First-principles data

crystal & system & theory & remark & result \\
\hline
Ru solute atom in the Σ7 (321)/[-111] symmetric tilt GB in face-centred cubic Rh & Rh substitutional site, 2.4 Å off the boundary plane, 1 solute/0.81 nm² & r2SCAN & this method missed its lab check & segregation energy from a substitutional site in bulk Rh (negative if bound) 0.09 eV \\
amorphous In-Ga-Zn-O (In:Ga:Zn = 1:4:1) & O atom (bonded to 1 In, 1 Ga and 2 Zn; 3.86 Å from the defect) at interstitial H (charge -1; as a hydroxyl; nearest metals Zn at 2.4 Å, Ga at 2.5 Å, In at 2.6 Å, Zn at 2.7 Å and Zn at 2.7 Å) & r2SCAN & not checked against measurements; a learned potential made the glass; it may ionize in a larger cell; metals trap two of the electrons, and in HSE06 such forms are almost never as stable as charge +1; without the cell's charged background, about 0.2 eV higher per unit of positive charge; with the core hole its sign may differ & initial-state O 1s binding-energy shift (relative to its element's mean in the defect-free film) -0.18 eV; initial-state O 1s binding-energy shift (relative to the same atom without the defect) -0.17 eV \\
gaseous MoCl3(NCMe)2 & name: bis(acetonitrile)trichloromolybdenum & ωB97M-V//ωB97X-D3(BJ) & a ground state's spin is unsure & change in the anion's energy on relaxing from the neutral's geometry (the anion is in loosely held pieces) -1.05 eV \\
amorphous In-Ga-Zn-O (In:Ga:Zn = 1:2:1) & Ga atom (bonded to 5 O at 1.83 to 2.05 Å), quenched structure 5, no defects & LAK on r2SCAN geometries & such values missed their lab check; a learned potential made the glass & quadrupole coupling C_Q of ⁷¹Ga -20.7 MHz \\
amorphous In-Ga-Zn-O (In:Ga:Zn = 4:2:3) & O atom (neighbours Ga at 2.04 Å (which has 5 O), Zn at 2.06 Å (4 O), In at 2.11 Å (4 O), In at 2.26 Å (6 O); 2.77 Å from the defect) at an O vacancy (charge +2; the missing O was bonded to 1 In, 1 Ga and 1 Zn; nearest metals In at 2.3 Å, Zn at 2.7 Å, Zn at 2.7 Å, Ga at 3.2 Å and Ga at 3.4 Å) & LAK with a full core hole on r2SCAN geometries & such values missed their lab check; a learned potential made the glass; includes a lasting rearrangement of the glass & shift of the onset of the O K-edge absorption (relative to the same atom without the defect) -1.42 eV; shift of the centroid of the O K-edge absorption (relative to the same atom without the defect) -0.22 eV \\
O-deficient, Sr-doped monoclinic Hf0.25Zr0.75O2 (P21/c), 6.25% of cation sites holding Sr and 3.12% of O sites empty for charge neutrality & fully relaxed, single Zr23Hf7Sr2O62 SQS & r2SCAN+rVV10 & - & mean static permittivity (at fixed strain) 19.2; lowest principal static permittivity (at fixed strain) 16.0; middle principal static permittivity (at fixed strain) 20.4; highest principal static permittivity (at fixed strain) 21.3 \\
α-phase In2Se3 monolayer & at +1% biaxial strain, in a form with sixfold metals and the middle anion off-centre, on the polar form's lattice & r2SCAN+rVV10 & not checked against measurements & energy relative to the polar form 35.25 meV per 5-atom cell \\
indium(III) phosphide (InP) & Ni_i defect, electrically neutral & r2SCAN + T-matrix & not checked against measurements & lowest resonant phonon-scattering frequency (sharp or broad, from the scattering phase shifts) 1.4 THz \\